Calculated properties

According to r2SCAN, Ta in Im-3m (in shear on (123) along [11-1], other stresses relaxed) has a d_min(Ta-Ta) at the first peak of stress, over neighbour pairs of the unstrained structure of 2.83 angstrom and a longest Ta–Ta separation at the first stress peak, for pairs that are neighbours in the unstrained lattice of 3.42 angstrom.